## Ca3PI3 (I4132), (210) surface
r2SCAN results
surface energy: 0.38 J/m²